Calculated properties

| formula | case | theory | result |
|---|---|---|---|
| reactant complex (RC) for the ligand-exchange reaction GaH₂(C₂H₅) + BH₃ → GaH₃ + BH₂CH₂CH₃ in the gas phase | S = 0 | ωB97X-D3(BJ) | B-C bond distance (bond that forms during the reaction) 3.53 Å; B-C Mayer bond order (bond formed by the reaction) 0.00 |
| reactant complex of the gas-phase ligand exchange B(CH3)3 + SiH3N(CH3)2 → B(CH3)2(N(CH3)2) + SiH3CH3 | S = 0 | ωB97X-D3(BJ) | B-C internuclear distance for the bond broken in going from reactants to products 1.63 Å; Mayer bond order (MBO) of the B–C bond cleaved during the reaction 1.18; Si-N internuclear distance for the bond broken in going from reactants to products 1.80 Å; Mayer bond order (MBO) of the Si–N bond cleaved during the reaction 0.88; B-N bond distance (bond that forms during the reaction) 1.74 Å; B-N Mayer bond order (bond formed by the reaction) 0.57 |